| Formula | Space group | Functional | Bulk elastic modulus [GPa] |
|---|---|---|---|
| tetragonal Cu₁₅CdGa₄ | P4/mmm | DFT-PBEsol | 148 |
| BaB6 | Pm-3m | DFT-r2SCAN | 150 |
| telluropalladinite (Pd₉Te₄) | - | DFT-r2SCAN | 108 |
| CuGa5Se8 | P-42m | r2SCAN+rVV10 | 49 |